| crystal | system | theory | remark | ⁶⁹Ga isotropic hyperfine coupling [MHz] | Ga-69 dipolar hyperfine constant A_dip (A∥ = A_iso + 2A_dip) [MHz] |
|---|---|---|---|---|---|
| hexagonal gallium mononitride | defect pair of interstitial F and Sc incorporated on the Ga sublattice, charge 0, spin 1/2, about Cs symmetry, nucleus: Ga with 4 N at 1.95 Å, 1.95 Å from the atom with the most spin, mean of 2 alike | DD-PBE0 on HSE06 geometries | this charge is never the stable one; the isotropic part lacks core polarization | -72.2 | -1.73 |